Hf3Si5/Si (1/3 Zn in plane 1, doping 3 × 10²⁰ cm⁻³) by LDA => ideal work of adhesion 2.52 J/m², Fermi-level depth (in the slab's own bands) 0.00 eV, log₁₀ of the contact resistivity for n-type doping -9.25 Ω cm², log10 of ρ_c for the p-type contact -8.86 Ω cm²
MoC-gated 1.8 nm HfO2 on 0.7 nm SiO2 IL (Al ×2 in cap plane, N ×2 in O plane) by DFT (PBEsol) => ideal work of adhesion 6.94 J/m²
TiN/HfO2/SiO2 heterostructure (t_HfO2 = 2.75 nm, t_SiO2 = 0.4 nm) whose cap, oxygen and contact planes respectively contain 1 Sc, 3 vacant site(s) and 4 vacant site(s) by PBEsol rigid separation => ideal work of adhesion 8.79 J/m²
TiC/HfO2/SiO2 MOS structure (t_HfO2 = 2.1 nm, t_SiO2 = 0.7 nm) containing 3 oxygen-plane and 4 contact-plane vacancies plus 2 second-plane N by DFT (PBE) => ideal work of adhesion 9.17 J/m²
TaC gate on 2.5 nm HfO2 with a 0.5 nm SiO2 interfacial layer and 3 N in the oxygen plane by DFT (PBE) => ideal work of adhesion 6.47 J/m²
WC-gated 2.4 nm HfO2 on 0.7 nm SiO2 IL (Sc ×1 in cap plane, N ×2 in O plane) by DFT (PBE) => ideal work of adhesion 6.29 J/m²
La/ZnSe(3 ML)/InP(110) by DFT (PBEsol) => ideal work of adhesion 0.880 J/m²
Cu Σ5(210) grain boundary co-doped with Ag and O by PBE => ideal work of adhesion 1.85 J/m², segregation energy E_seg -1.02 eV per solute
HfN on 2.1 nm HfO2 and 0.5 nm SiO2, oxygen plane with 3 C by PBEsol rigid separation => ideal work of adhesion 9.15 J/m²
NbC gate on 2.8 nm of HfO2 over 0.6 nm of interfacial SiO2 by DFT (PBEsol) => ideal work of adhesion 2.68 J/m²
ZrN electrode on the HfO2/SiO2 bilayer (2.3 nm/0.7 nm) with 1 titanium and 1 zirconium atoms at the cap plane, 3 O-plane and 4 contact-plane sites unoccupied, and 3 oxygen atom(s) at the second plane by PBEsol rigid separation => ideal work of adhesion 6.10 J/m²
Ca–BeTe–Si(110) junction with 1 atomic planes of BeTe by DFT (PBEsol) => ideal work of adhesion 1.59 J/m²